Simulation summary

When Ga$_2$MgGeN$_4$ in No. 31 is calculated with r2SCAN, the calculated density is 5.26 g/cm3, the energy above the convex hull of competing phases is 4 meV atom⁻¹ and the E$_{coh}$ is 4.49 eV per atom. When hafnium zirconium telluride (HfZr$_{27}$Te$_{26}$) in No. 38 (no spin) is calculated with r2SCAN, the calculated density is 7.55 g/cm3, the E$_{coh}$ is 5.00 eV per atom and the electronic density of states at the Fermi level N(E$_F$) is 0.284 per eV per atom.